{"compound": "clean Co(0001) surface", "system": "surface Co atom (bonded to 9 Co, and to N of the adsorbate; 0.3 Å above the adsorbate-free surface's top heavy atom) beside intact adsorbed NEt3, coverage 1.19 per nm²", "method": "r2SCAN ΔSCF on r2SCAN+rVV10 geometries", "remark": "its lab check passed, but had no case like this; about the mean of a spin-split line", "Co 2p3/2 relative binding energy (substrate line set to zero) [eV]": -0.16, "Co 2p3/2 XPS shift due to initial-state effects, measured from the substrate's own peak [eV]": -0.23, "final-state relaxation term in BE(Co 2p3/2) − BE(substrate Co 2p3/2) [eV]": 0.07}